Simulation summary

Task: estimate the r2SCAN+D3(BJ) result for LiSc2BiO6 (R3) (ordered, space group R3, 12% unlike pairs).
Answer: atomic volume 12.1 Å³ per atom

Task: estimate the rMS-RPBEl result for Ag5Cu2 (I4/mmm).
Answer: formation energy per atom 0.04 eV atom⁻¹

Task: estimate the PET-OMAD-S (machine-learned potential) result for Ta5WSi8 (Amm2).
Answer: shear modulus (VRH average) 96.44 GPa, Young's modulus (Voigt–Reuss–Hill average) 246.0 GPa, Voigt-Reuss-Hill Poisson ratio ν_VRH 0.275, longitudinal sound velocity v_l (polycrystalline) 5.432 km/s, aggregate shear-wave velocity V_S 3.024 km/s and θ_D from the mean sound velocity 408.6 K

Q: What does LDA give for Ta3Nb2CrC6 (P3m1) (remark: doubtful: it includes the strain energy of another functional's geometry)?
A: The formation energy per atom is -0.50 eV atom⁻¹.

Q: What does HSE06 give for CaCrF6 (R-3) (remark: doubtful: it relaxed to a cell whose proportions differ from the given one's by over 8%)?
A: The total magnetic moment per atom is 0.25 μ_B/atom.

Task: estimate the HSE06 result for CuAgGa2Se4 (C2).
Answer: calculated bandgap energy 1.32 eV

Task: estimate the TASK result for BaAl2HfO6 (P4/mmm).
Answer: effective mass of electrons 0.64 m0

Q: What does HISS give for MnFeZn4 (Immm) (+1.12% shear strain between [100] and [001])?
A: The electronic density of states near the Fermi level (within about 0.2 eV) is 0.192 states/eV per atom, the spin polarization around the Fermi energy is -20.45 % and the largest atomic spin magnetic moment is 4.165 μ_B.